Calculations on As1 La1 Mg1 S4 in No. 5 with r²SCAN+rVV10 yield a density of 4.02 g/cm3 and a cohesion energy of 4.49 eV per atom. With r2SCAN meta-GGA, we obtain for Al4 Fe3 Ru1 in No. 139 a density of 6.09 g/cm3, an energy relative to the most stable decomposition products of 117 meV per atom, a cohesion energy of 4.65 eV per atom and a total DOS at the Fermi energy of 0.50 per eV per atom. Calculations on Au3 Rh1 Sb2 in No. 14 with r²SCAN+rVV10 yield a density of 13.08 g/cm3, an energy relative to the most stable decomposition products of 61 meV per atom, a cohesion energy of 4.00 eV per atom and a total DOS at the Fermi energy of 0.25 per eV per atom. Calculations on Ge2NbO6 in P21/c with r2SCAN meta-GGA yield a density of 6.09 g/cm3, an energy relative to the most stable decomposition products of 56 meV per atom and a cohesion energy of 5.60 eV per atom.